Calculated properties

DFT-PBEsol predicts that Al8Ge (I4/mmm) has a formation enthalpy of 0.0 eV atom⁻¹.